CCSD(T)//PBE0-D3(BJ) run on the gas-phase reaction AlCl(NH2)2 → Al(NH2)2 + Cl (remark: not checked against measurements) finished: bond-breaking enthalpy at 298 K = 505.9 kJ/mol
rev-vdW-DF2//r²SCAN+rVV10 run on amorphous SiO₂ surface bearing 4.1 OH groups per nm², MoO2Cl2 adsorbed on a full inhibitor layer of CF3COOH (bound by CF3COOH + OH* → C2O2F3* + H2O; 3.4 per nm²), less one molecule per cell,, 1.45 nm² surface unit cell (remark: not checked against measurements; one patch of a glass that a learned potential made; the slab has a lower form) finished: non-dissociative adsorption energy (negative if bound) = -0.56 eV